Relaxed structures from a DFT study of these cases:
- bis(acetylacetonato)dioxomolybdenum adsorbed on a full inhibitor layer of bis(dimethylamino)dimethylsilane (bound by SiMe2(NMe2)2 + H* → SiC4H12N* + C2H7N; 1.8 per nm²) on amorphous Al2O3 with 7.2 OH per nm²
- the reaction O-H* + MoO2(acac)2 → O-MoO2(acac)* + Hacac (MoO2(acac)2 = bis(acetylacetonato)dioxomolybdenum) at a full inhibitor layer of bis(dimethylamino)dimethylsilane (bound by SiMe2(NMe2)2 + H* → SiC4H12N* + C2H7N; 1.8 per nm²) on amorphous Al2O3 with 7.2 OH per nm²
- the reaction O-[C4H12NSi]* + MoO2(acac)2 → O-MoO(acac)2(O[C4H12NSi])* (MoO2(acac)2 = bis(acetylacetonato)dioxomolybdenum) at a full inhibitor layer of bis(dimethylamino)dimethylsilane (bound by SiMe2(NMe2)2 + H* → SiC4H12N* + C2H7N; 1.8 per nm²) on amorphous Al2O3 with 7.2 OH per nm²
- bis(acetylacetonato)dioxomolybdenum adsorbed on a full inhibitor layer of bis(dimethylamino)dimethylsilane (bound by SiMe2(NMe2)2 + H* → SiC4H12N* + C2H7N; 1.8 per nm²), less one molecule per cell, on amorphous Al2O3 with 7.2 OH per nm²
- the reaction O-H* + MoO2(acac)2 → O-MoO2(acac)* + Hacac (MoO2(acac)2 = bis(acetylacetonato)dioxomolybdenum) at a full inhibitor layer of bis(dimethylamino)dimethylsilane (bound by SiMe2(NMe2)2 + H* → SiC4H12N* + C2H7N; 1.8 per nm²), less one molecule per cell, on amorphous Al2O3 with 7.2 OH per nm²
- the reaction O-[C4H12NSi]* + MoO2(acac)2 → O-MoO(acac)2(O[C4H12NSi])* (MoO2(acac)2 = bis(acetylacetonato)dioxomolybdenum) at a full inhibitor layer of bis(dimethylamino)dimethylsilane (bound by SiMe2(NMe2)2 + H* → SiC4H12N* + C2H7N; 1.8 per nm²), less one molecule per cell, on amorphous Al2O3 with 7.2 OH per nm²

They can include metastable forms and reference structures, such as a clean host or a free molecule. Learned potentials proposed many of the starting structures, and made any amorphous part.

A slab (Al36C8H36N2O61Si2), relaxed in r2SCAN+rVV10 with the first 52 atoms held:
145
Lattice="10.3634 0 0 -0.0736 10.699 0 0 0 27.5" pbc="T T F"
H 0.559 4.656 6
H 9.607 0.713 6.199
H 5.632 10.403 6.731
O 0.467 5.129 6.829
O 9.748 10.666 6.761
H 9.216 6.821 7.071
O 5.081 10.394 7.52
H 5.85 3.325 7.611
H 1.074 0.032 7.696
O 8.667 6.339 7.703
O 9.895 2.857 7.856
O 7.309 9.059 7.923
O 7.394 1.112 8.008
O 5.21 2.731 8.013
O 2.407 3.369 8.13
Al 9.449 4.684 8.081
Al 1.776 5.05 8.104
O 2.843 6.349 8.106
Al 8.641 10.293 8.097
O 1.708 0.529 8.281
Al 1.059 2.227 8.485
Al 5.694 1.061 8.626
O 7.882 4.029 8.639
O 9.609 8.793 8.656
Al 8.473 2.212 8.85
Al 5.698 9.097 8.78
Al 8.071 7.672 8.858
O 3.776 9.044 9.201
Al 3.864 3.176 9.336
O 0.419 4.942 9.326
O 9.387 0.712 9.424
Al 3.141 7.388 9.432
O 4.031 1.361 9.509
O 6.329 7.542 9.528
Al 2.936 10.63 9.5
O 5.972 10.427 9.972
Al 6.879 4.149 10.114
O 0.801 2.328 10.245
O 5.134 4.168 10.174
Al 10.305 8.272 10.16
O 1.593 7.613 10.329
O 9.011 7.104 10.36
O 7.605 2.534 10.503
O 2.728 4.054 10.619
Al 0.226 0.58 10.739
O 4.096 6.629 10.674
Al 0.954 4.024 10.781
O 1.936 10.629 10.955
O 7.274 5.504 11.122
Al 5.875 6.843 11.183
O 9.971 9.604 11.252
Al 4.009 4.947 11.604
Al 5.879 10.117 11.642
Al 8.892 5.934 11.702
O 10.055 4.546 11.951
Al 8.009 1.813 12.088
Al 1.991 7.263 12.083
O 9.738 1.325 12.213
O 6.366 8.453 12.205
O 4.384 10.534 12.506
O 6.881 0.548 12.58
O 2.476 5.643 12.568
O 5.236 5.97 12.617
O 0.272 7.415 12.659
Al 2.549 10.395 12.688
O 4.51 3.565 12.764
Al 10.1 9.117 12.894
O 2.723 8.535 13.068
O 7.624 3.115 13.179
O 2.311 1.421 13.335
O 8.615 5.918 13.512
O 0.872 10.229 13.535
Al 0.393 1.208 13.713
Al 3.495 2.588 13.83
Al 6.008 3.34 13.776
Al 9.678 4.36 13.809
Al 7.068 8.524 13.889
O 8.817 8.599 13.94
Al 5.358 0.236 14.04
O 0.316 2.92 14.323
Al 2.273 5.351 14.315
Al 5.133 6.155 14.318
O 5.073 1.913 14.496
O 0.552 5.513 14.538
Al 9.959 7.04 14.456
H 1.252 3.249 14.648
O 2.64 3.738 14.813
O 6.491 7.155 14.812
O 6.637 10.018 14.811
O 9.405 0.938 14.946
O 6.046 4.724 14.9
O 3.492 6.571 14.86
Al 2.836 8.328 14.941
O 3.913 9.95 14.916
Al 7.641 5.621 15.093
O 0.966 8.064 15.193
O 8.652 4.124 15.335
Al 8.055 10.676 15.7
Al 9.154 2.512 15.892
O 8.854 6.733 15.942
H 3.946 10.038 15.884
H 0.746 8.377 16.096
H 8.543 7.587 16.317
O 7.648 1.543 16.527
O 3.058 8.497 16.706
O 8.504 9.382 16.761
H 4.563 1.22 16.918
H 9.397 9.351 17.13
H 0.975 5.965 17.202
O 10.166 2.584 17.288
H 5.135 5.021 17.347
H 0.426 3.308 17.364
H 4.392 3.43 17.427
H 2.677 5.531 17.433
H 5.317 10.504 17.613
H 1.732 10.629 17.603
C 5.164 0.867 17.759
Si 6.743 1.838 17.919
C 5.082 4.099 17.941
C 1.843 6.1 17.855
H 7.445 5.335 17.967
Si 2.327 7.901 18.012
N 6.396 3.506 18.076
H 0.174 0.125 18.236
N 0.812 8.817 18.167
C 1.03 10.26 18.352
H 8.369 3.988 18.632
C 7.375 4.438 18.601
H 4.558 0.949 18.664
H 1.606 5.658 18.827
H 4.651 4.362 18.918
H 10.021 7.255 18.984
H 7.921 0.144 19.24
C 10.258 8.299 19.189
H 9.321 8.862 19.181
C 7.784 1.226 19.33
H 8.774 1.685 19.311
H 1.432 10.495 19.349
H 4.324 7.542 19.398
C 3.419 8.148 19.502
H 7.111 4.782 19.612
H 3.733 9.189 19.597
H 0.314 8.375 20.203
H 7.316 1.433 20.295
H 2.93 7.853 20.434

A slab (Al36C18H50MoN2O67Si2), relaxed in r2SCAN+rVV10 with the first 52 atoms held:
176
Lattice="10.3634 0 0 -0.0736 10.699 0 0 0 32.5" pbc="T T F"
H 0.559 4.656 6
H 9.607 0.713 6.199
H 5.632 10.403 6.731
O 0.467 5.129 6.829
O 9.748 10.666 6.761
H 9.216 6.821 7.071
O 5.081 10.394 7.52
H 5.85 3.325 7.611
H 1.074 0.032 7.696
O 8.667 6.339 7.703
O 9.895 2.857 7.856
O 7.309 9.059 7.923
O 7.394 1.112 8.008
O 5.21 2.731 8.013
O 2.407 3.369 8.13
Al 9.449 4.684 8.081
Al 1.776 5.05 8.104
O 2.843 6.349 8.106
Al 8.641 10.293 8.097
O 1.708 0.529 8.281
Al 1.059 2.227 8.485
Al 5.694 1.061 8.626
O 7.882 4.029 8.639
O 9.609 8.793 8.656
Al 8.473 2.212 8.85
Al 5.698 9.097 8.78
Al 8.071 7.672 8.858
O 3.776 9.044 9.201
Al 3.864 3.176 9.336
O 0.419 4.942 9.326
O 9.387 0.712 9.424
Al 3.141 7.388 9.432
O 4.031 1.361 9.509
O 6.329 7.542 9.528
Al 2.936 10.63 9.5
O 5.972 10.427 9.972
Al 6.879 4.149 10.114
O 0.801 2.328 10.245
O 5.134 4.168 10.174
Al 10.305 8.272 10.16
O 1.593 7.613 10.329
O 9.011 7.104 10.36
O 7.605 2.534 10.503
O 2.728 4.054 10.619
Al 0.226 0.58 10.739
O 4.096 6.629 10.674
Al 0.954 4.024 10.781
O 1.936 10.629 10.955
O 7.274 5.504 11.122
Al 5.875 6.843 11.183
O 9.971 9.604 11.252
Al 4.009 4.947 11.604
Al 5.878 10.116 11.642
Al 8.891 5.931 11.705
O 10.058 4.545 11.953
Al 8.016 1.812 12.086
Al 1.995 7.276 12.088
O 9.742 1.316 12.217
O 6.375 8.453 12.211
O 4.374 10.522 12.513
O 6.873 0.563 12.555
O 2.484 5.659 12.564
O 5.233 5.974 12.623
O 4.532 3.556 12.74
O 0.276 7.418 12.668
Al 2.536 10.377 12.676
Al 10.083 9.116 12.893
O 2.725 8.536 13.09
O 7.654 3.117 13.189
O 2.312 1.387 13.336
O 8.615 5.911 13.517
O 0.867 10.208 13.537
Al 0.382 1.181 13.727
Al 3.505 2.562 13.781
Al 6.02 3.326 13.765
Al 9.663 4.347 13.811
Al 7.076 8.523 13.903
Al 5.355 0.21 14.041
O 8.828 8.59 13.964
O 0.295 2.897 14.334
Al 2.273 5.354 14.301
Al 5.14 6.15 14.328
O 5.073 1.893 14.463
O 0.554 5.502 14.542
Al 9.972 7.036 14.453
H 1.259 3.235 14.612
O 2.615 3.717 14.715
O 6.498 7.148 14.823
O 6.665 10.042 14.776
O 6.047 4.707 14.902
O 3.498 6.566 14.89
O 9.397 0.893 14.957
Al 2.86 8.32 14.976
O 4.046 9.792 14.98
Al 7.649 5.623 15.118
O 1.008 8.042 15.213
O 8.667 4.128 15.363
Al 8.027 10.689 15.75
Al 9.197 2.501 15.877
O 8.876 6.751 15.933
H 4.408 9.767 15.902
H 0.846 8.267 16.14
H 8.592 7.611 16.316
O 7.672 1.597 16.54
H 4.906 2.783 16.806
O 2.914 8.439 16.837
O 8.399 9.385 16.853
H 3.51 4.417 16.973
H 1.794 4.77 17.002
O 10.258 2.467 17.239
H 4.754 1.113 17.33
H 0.585 3.125 17.321
O 5.17 9.387 17.345
H 0.677 6.44 17.403
H 5.941 4.672 17.522
H 7.675 9.192 17.464
C 5.112 2.099 17.628
C 2.645 4.488 17.627
H 7.522 5.492 17.666
Si 6.925 2.041 17.994
H 2.454 3.485 18.02
C 6.796 4.833 18.178
Mo 3.937 8.704 18.328
C 0.409 6.811 18.391
O 3.985 6.814 18.44
H 0.395 7.911 18.354
H 4.53 2.42 18.494
N 7.411 3.584 18.569
H 9.748 6.474 18.588
H 0.206 0.933 18.7
O 2.186 9.794 18.651
H 8.505 0.458 18.921
H 9.333 4.377 18.966
H 6.441 5.402 19.047
Si 2.88 5.705 19.003
H 6.778 10.574 19.13
C 7.497 0.751 19.196
H 10.147 9.98 19.218
O 5.945 8.189 19.308
N 1.32 6.309 19.401
C 0.392 0.191 19.491
C 8.544 3.791 19.451
O 4.573 10.419 19.548
C 1.775 10.624 19.538
H 8.988 2.842 19.743
H 7.503 1.088 20.232
H 4.539 4.359 20.184
H 8.053 6.958 20.255
H 8.321 8.691 20.299
C 4.049 0.475 20.371
H 0.021 0.59 20.435
C 2.663 0.593 20.441
H 8.226 4.327 20.358
O 3.37 8.332 20.416
C 3.633 4.885 20.499
C 6.284 8.105 20.515
H 5.446 2.053 20.72
C 0.879 6.635 20.735
C 7.751 7.879 20.758
H 2.952 4.148 20.931
H 10.249 6.205 20.922
H 0.813 7.721 20.898
H 2.215 1.276 21.147
C 4.912 1.289 21.291
H 3.929 5.593 21.275
H 1.564 6.227 21.477
C 4.03 8.301 21.505
C 5.413 8.207 21.615
H 5.661 0.64 21.748
H 7.999 7.812 21.816
H 4.32 1.781 22.06
H 5.84 8.167 22.607
H 2.404 9.084 22.643
C 3.203 8.352 22.762
H 2.732 7.382 22.935
H 3.809 8.598 23.632

A slab (Al36C18H50MoN2O67Si2), relaxed in r2SCAN+rVV10 with the first 52 atoms held:
176
Lattice="10.3634 0 0 -0.0736 10.699 0 0 0 32.5" pbc="T T F"
H 0.559 4.656 6
H 9.607 0.713 6.199
H 5.632 10.403 6.731
O 0.467 5.129 6.829
O 9.748 10.666 6.761
H 9.216 6.821 7.071
O 5.081 10.394 7.52
H 5.85 3.325 7.611
H 1.074 0.032 7.696
O 8.667 6.339 7.703
O 9.895 2.857 7.856
O 7.309 9.059 7.923
O 7.394 1.112 8.008
O 5.21 2.731 8.013
O 2.407 3.369 8.13
Al 9.449 4.684 8.081
Al 1.776 5.05 8.104
O 2.843 6.349 8.106
Al 8.641 10.293 8.097
O 1.708 0.529 8.281
Al 1.059 2.227 8.485
Al 5.694 1.061 8.626
O 7.882 4.029 8.639
O 9.609 8.793 8.656
Al 8.473 2.212 8.85
Al 5.698 9.097 8.78
Al 8.071 7.672 8.858
O 3.776 9.044 9.201
Al 3.864 3.176 9.336
O 0.419 4.942 9.326
O 9.387 0.712 9.424
Al 3.141 7.388 9.432
O 4.031 1.361 9.509
O 6.329 7.542 9.528
Al 2.936 10.63 9.5
O 5.972 10.427 9.972
Al 6.879 4.149 10.114
O 0.801 2.328 10.245
O 5.134 4.168 10.174
Al 10.305 8.272 10.16
O 1.593 7.613 10.329
O 9.011 7.104 10.36
O 7.605 2.534 10.503
O 2.728 4.054 10.619
Al 0.226 0.58 10.739
O 4.096 6.629 10.674
Al 0.954 4.024 10.781
O 1.936 10.629 10.955
O 7.274 5.504 11.122
Al 5.875 6.843 11.183
O 9.971 9.604 11.252
Al 4.009 4.947 11.604
Al 5.881 10.104 11.638
Al 8.884 5.93 11.703
O 10.054 4.551 11.946
Al 8.011 1.808 12.086
Al 2.004 7.271 12.086
O 9.735 1.303 12.226
O 6.384 8.452 12.216
O 4.381 10.52 12.502
O 6.87 0.552 12.565
O 2.476 5.647 12.56
O 5.243 5.969 12.61
O 0.299 7.446 12.688
Al 2.543 10.396 12.69
O 4.508 3.571 12.756
Al 10.086 9.135 12.895
O 2.746 8.539 13.075
O 7.636 3.115 13.172
O 2.316 1.404 13.349
O 8.628 5.938 13.511
O 0.869 10.216 13.561
Al 0.367 1.191 13.75
Al 3.498 2.581 13.823
Al 6.015 3.344 13.755
Al 9.678 4.363 13.806
Al 7.089 8.539 13.912
Al 5.378 0.243 14.009
O 8.84 8.616 13.975
O 0.309 2.914 14.303
Al 2.284 5.338 14.307
Al 5.163 6.143 14.312
O 5.085 1.909 14.455
O 0.564 5.502 14.533
Al 10.004 7.048 14.454
H 1.239 3.236 14.634
O 2.644 3.728 14.803
O 3.524 6.543 14.836
O 6.507 7.159 14.821
O 6.638 10.045 14.799
O 6.068 4.719 14.886
Al 2.908 8.292 14.923
O 3.953 9.908 14.947
O 9.365 0.943 14.994
Al 7.662 5.654 15.119
O 8.652 4.152 15.325
O 1.079 8 15.255
Al 8.068 0.018 15.782
Al 9.095 2.544 15.917
O 8.915 6.776 15.931
H 4.057 10.048 15.901
H 2.26 0.409 16.163
H 0.989 7.973 16.218
H 8.633 7.633 16.322
O 7.606 1.615 16.57
O 3.216 8.272 16.73
H 4.787 3.187 16.836
H 4.65 1.44 16.945
O 8.366 9.414 16.874
C 1.635 0.229 17.044
H 0.809 0.934 17.042
H 1.177 9.911 16.974
O 10.145 2.664 17.27
H 0.435 3.366 17.287
H 6.049 4.875 17.338
C 4.984 2.329 17.479
H 7.719 5.519 17.521
H 7.634 9.197 17.468
H 2.757 4.165 17.635
Si 6.761 2.157 17.954
C 6.898 4.971 18.014
H 1.5 5.364 17.967
O 5.566 8.716 18.066
C 2.436 0.393 18.29
H 4.379 2.404 18.384
C 2.146 4.606 18.425
Mo 3.909 8.466 18.383
O 3.486 10.401 18.36
N 7.357 3.68 18.476
H 6.577 5.608 18.848
H 1.518 3.824 18.853
O 3.895 6.676 18.88
O 1.764 8.418 18.968
H 6.446 10.66 19.014
H 1.037 1.687 19.108
H 9.254 4.375 19.07
H 9.879 9.822 19.135
C 7.035 0.889 19.273
C 1.999 1.22 19.28
H 8.094 0.662 19.418
C 8.399 3.824 19.475
H 9.603 8.152 19.562
H 5.233 3.997 19.705
Si 3.192 5.424 19.727
H 8.767 2.853 19.803
H 0.393 5.964 19.914
C 10.077 9.074 19.907
C 1.196 8.88 20.006
H 6.605 1.233 20.216
H 8.017 4.369 20.35
O 4.073 8.779 20.426
C 2.675 1.508 20.529
C 4.622 4.49 20.46
O 3.847 1.231 20.767
H 9.627 9.391 20.846
H 5.275 5.193 20.986
N 2.165 5.848 21.037
C 0.723 5.916 20.95
H 4.299 3.726 21.168
C 1.874 9.206 21.189
H 1.738 3.288 21.269
C 3.254 9.117 21.348
H 0.245 5.042 21.421
H 0.345 6.807 21.465
H 0.832 1.82 21.627
C 1.84 2.237 21.562
H 1.292 9.553 22.031
C 2.625 5.952 22.406
H 2.333 2.195 22.532
H 3.713 5.97 22.456
H 4.454 10.364 22.54
C 3.891 9.436 22.662
H 2.251 6.874 22.87
H 4.596 8.646 22.927
H 2.272 5.107 23.016
H 3.157 9.56 23.456

A slab (Al36C14H39MoNO67Si), relaxed in r2SCAN+rVV10 with the first 52 atoms held:
159
Lattice="10.3634 0 0 -0.0736 10.699 0 0 0 30" pbc="T T F"
H 0.559 4.656 6
H 9.607 0.713 6.199
H 5.632 10.403 6.731
O 0.467 5.129 6.829
O 9.748 10.666 6.761
H 9.216 6.821 7.071
O 5.081 10.394 7.52
H 5.85 3.325 7.611
H 1.074 0.032 7.696
O 8.667 6.339 7.703
O 9.895 2.857 7.856
O 7.309 9.059 7.923
O 7.394 1.112 8.008
O 5.21 2.731 8.013
O 2.407 3.369 8.13
Al 9.449 4.684 8.081
Al 1.776 5.05 8.104
O 2.843 6.349 8.106
Al 8.641 10.293 8.097
O 1.708 0.529 8.281
Al 1.059 2.227 8.485
Al 5.694 1.061 8.626
O 7.882 4.029 8.639
O 9.609 8.793 8.656
Al 8.473 2.212 8.85
Al 5.698 9.097 8.78
Al 8.071 7.672 8.858
O 3.776 9.044 9.201
Al 3.864 3.176 9.336
O 0.419 4.942 9.326
O 9.387 0.712 9.424
Al 3.141 7.388 9.432
O 4.031 1.361 9.509
O 6.329 7.542 9.528
Al 2.936 10.63 9.5
O 5.972 10.427 9.972
Al 6.879 4.149 10.114
O 0.801 2.328 10.245
O 5.134 4.168 10.174
Al 10.305 8.272 10.16
O 1.593 7.613 10.329
O 9.011 7.104 10.36
O 7.605 2.534 10.503
O 2.728 4.054 10.619
Al 0.226 0.58 10.739
O 4.096 6.629 10.674
Al 0.954 4.024 10.781
O 1.936 10.629 10.955
O 7.274 5.504 11.122
Al 5.875 6.843 11.183
O 9.971 9.604 11.252
Al 4.009 4.947 11.604
Al 5.925 10.118 11.638
Al 8.884 5.937 11.712
O 10.041 4.543 11.948
Al 8.044 1.819 12.076
Al 1.991 7.269 12.083
O 9.763 1.323 12.22
O 6.38 8.428 12.18
O 4.404 10.529 12.456
O 6.927 0.557 12.564
O 2.475 5.648 12.569
O 5.233 5.969 12.627
O 4.534 3.545 12.74
O 0.265 7.443 12.672
Al 2.57 10.382 12.704
Al 10.09 9.145 12.901
O 2.743 8.521 13.065
O 7.697 3.123 13.2
O 2.321 1.437 13.334
O 8.605 5.958 13.521
O 0.896 10.223 13.535
Al 0.427 1.206 13.714
Al 6.04 3.354 13.736
Al 3.505 2.606 13.827
Al 9.579 4.362 13.813
Al 7.049 8.44 13.858
Al 5.283 0.205 14.02
O 8.787 8.715 13.974
O 0.263 2.913 14.344
Al 2.264 5.362 14.312
Al 5.136 6.123 14.337
Al 9.961 7.003 14.412
O 5.098 1.903 14.493
O 0.538 5.476 14.527
H 1.172 3.265 14.653
O 6.537 9.937 14.729
O 2.656 3.753 14.81
O 6.023 4.679 14.903
O 3.493 6.585 14.884
O 6.475 7.137 14.869
O 3.752 10.042 14.852
O 9.46 0.877 14.956
Al 2.826 8.347 14.955
O 0.985 8.023 15.168
O 8.637 4.133 15.396
Al 7.577 5.621 15.419
Al 8.037 10.583 15.495
H 3.616 10.515 15.749
Al 9.066 2.461 15.84
O 8.945 6.816 15.922
H 6.575 1.819 16.084
H 0.848 8.143 16.117
O 7.474 1.491 16.191
H 8.68 7.69 16.281
H 1.999 1.723 16.63
H 1.423 0.06 16.837
O 2.876 8.477 16.776
O 8.465 9.455 16.764
H 5.857 9.076 16.854
H 1.245 4.456 16.973
H 4.249 2.312 17.138
N 3.471 0.362 17.29
C 2.081 0.827 17.253
O 7.037 5.609 17.258
O 9.89 2.407 17.36
H 2.202 5.909 17.432
H 7.763 9.276 17.395
H 5.389 1.094 17.733
C 4.35 1.421 17.768
H 9.879 3.26 17.806
C 1.48 5.162 17.769
Si 3.643 9.397 17.846
C 5.462 9.034 17.871
H 1.7 1.104 18.245
H 5.588 8.013 18.235
C 0.232 5.799 18.277
O 9.551 5.092 18.358
H 6.033 9.696 18.529
H 7.994 1.12 18.629
H 1.937 4.585 18.582
C 0.273 7.143 18.713
H 1.228 7.649 18.7
H 4.117 1.72 18.802
H 9.748 9.945 18.801
Mo 7.486 5.616 18.947
O 8.309 7.391 19.051
C 9.532 7.851 19.109
O 7.389 3.656 19.181
H 6.552 1.291 19.638
C 7.639 1.379 19.632
C 3.025 9.247 19.605
C 9.626 9.242 19.631
H 2.014 9.632 19.729
O 6.075 6.045 19.766
C 8.014 2.786 19.904
H 3.061 8.219 19.974
H 8.706 9.479 20.159
H 3.682 9.842 20.247
H 0.111 9.341 20.307
H 8.07 0.711 20.371
O 8.561 5.441 20.797
C 8.934 3.121 20.883
C 9.15 4.44 21.304
H 9.434 2.318 21.405
H 0.546 5.346 22.046
C 10.089 4.734 22.431
H 0.131 3.832 22.882
H 9.575 5.33 23.185

A slab (Al36C14H39MoNO67Si), relaxed in r2SCAN+rVV10 with the first 52 atoms held:
159
Lattice="10.3634 0 0 -0.0736 10.699 0 0 0 30" pbc="T T F"
H 0.559 4.656 6
H 9.607 0.713 6.199
H 5.632 10.403 6.731
O 0.467 5.129 6.829
O 9.748 10.666 6.761
H 9.216 6.821 7.071
O 5.081 10.394 7.52
H 5.85 3.325 7.611
H 1.074 0.032 7.696
O 8.667 6.339 7.703
O 9.895 2.857 7.856
O 7.309 9.059 7.923
O 7.394 1.112 8.008
O 5.21 2.731 8.013
O 2.407 3.369 8.13
Al 9.449 4.684 8.081
Al 1.776 5.05 8.104
O 2.843 6.349 8.106
Al 8.641 10.293 8.097
O 1.708 0.529 8.281
Al 1.059 2.227 8.485
Al 5.694 1.061 8.626
O 7.882 4.029 8.639
O 9.609 8.793 8.656
Al 8.473 2.212 8.85
Al 5.698 9.097 8.78
Al 8.071 7.672 8.858
O 3.776 9.044 9.201
Al 3.864 3.176 9.336
O 0.419 4.942 9.326
O 9.387 0.712 9.424
Al 3.141 7.388 9.432
O 4.031 1.361 9.509
O 6.329 7.542 9.528
Al 2.936 10.63 9.5
O 5.972 10.427 9.972
Al 6.879 4.149 10.114
O 0.801 2.328 10.245
O 5.134 4.168 10.174
Al 10.305 8.272 10.16
O 1.593 7.613 10.329
O 9.011 7.104 10.36
O 7.605 2.534 10.503
O 2.728 4.054 10.619
Al 0.226 0.58 10.739
O 4.096 6.629 10.674
Al 0.954 4.024 10.781
O 1.936 10.629 10.955
O 7.274 5.504 11.122
Al 5.875 6.843 11.183
O 9.971 9.604 11.252
Al 4.009 4.947 11.604
Al 5.918 10.119 11.641
Al 8.885 5.936 11.711
O 10.043 4.543 11.948
Al 8.039 1.819 12.079
Al 1.995 7.27 12.083
O 9.76 1.325 12.214
O 6.37 8.431 12.186
O 4.399 10.53 12.467
O 6.922 0.554 12.571
O 2.476 5.648 12.567
O 5.234 5.966 12.627
O 4.531 3.544 12.743
O 0.275 7.441 12.667
Al 2.563 10.383 12.703
Al 10.09 9.138 12.896
O 2.741 8.527 13.068
O 7.69 3.121 13.203
O 2.315 1.434 13.335
O 8.606 5.953 13.515
O 0.885 10.223 13.542
Al 0.418 1.211 13.709
Al 6.035 3.35 13.743
Al 3.5 2.604 13.827
Al 9.583 4.373 13.812
Al 7.053 8.434 13.863
O 8.792 8.661 13.944
Al 5.283 0.202 14.03
O 0.263 2.92 14.345
Al 2.258 5.365 14.309
Al 5.137 6.117 14.337
Al 9.942 7.013 14.406
O 5.088 1.9 14.497
O 0.533 5.487 14.531
H 1.177 3.27 14.651
O 6.549 9.936 14.746
O 2.646 3.753 14.805
O 9.433 0.903 14.934
O 6.018 4.674 14.913
O 3.495 6.579 14.879
O 6.473 7.131 14.873
O 3.769 10.026 14.876
Al 2.833 8.341 14.958
O 0.989 8.014 15.178
O 8.644 4.146 15.399
Al 7.568 5.616 15.44
Al 7.997 10.647 15.512
Al 9.085 2.484 15.83
H 3.66 10.471 15.788
O 8.93 6.82 15.929
H 0.914 7.991 16.141
O 7.469 1.547 16.195
H 6.571 1.89 16.153
H 8.638 7.679 16.295
H 2.087 1.69 16.717
O 8.538 9.531 16.741
O 2.883 8.44 16.781
H 1.498 0.03 16.86
H 5.956 9.026 16.89
H 9.461 9.717 16.94
H 1.287 4.384 17.002
H 4.353 2.221 17.217
C 2.154 0.776 17.315
O 9.936 2.367 17.332
O 7.056 5.567 17.286
N 3.533 0.288 17.352
H 2.223 5.863 17.42
H 5.464 0.967 17.803
C 4.434 1.322 17.839
H 9.919 3.19 17.833
C 1.507 5.12 17.776
C 5.503 8.915 17.874
Si 3.695 9.305 17.869
H 5.596 7.861 18.148
H 1.76 1.025 18.31
C 0.249 5.758 18.26
O 9.582 5.039 18.379
H 1.968 4.576 18.61
C 0.274 7.125 18.627
H 1.216 7.649 18.556
H 6.094 9.484 18.596
H 7.924 1.071 18.662
H 4.207 1.62 18.876
Mo 7.507 5.564 18.978
O 8.327 7.327 19.098
C 9.533 7.819 19.05
O 7.423 3.601 19.202
H 0.126 9.743 19.154
H 8.713 9.744 19.177
C 9.603 9.228 19.52
C 3.091 9.081 19.629
C 7.634 1.328 19.686
H 6.548 1.244 19.753
O 6.096 5.966 19.808
H 2.067 9.402 19.813
C 8.029 2.732 19.944
H 3.186 8.038 19.944
H 3.739 9.67 20.286
H 8.097 0.652 20.397
H 9.618 9.232 20.615
O 8.599 5.387 20.822
C 8.946 3.064 20.925
C 9.179 4.386 21.334
H 9.434 2.261 21.456
H 0.637 5.201 22.018
C 10.139 4.679 22.443
H 0.119 3.78 22.949
H 9.675 5.36 23.157
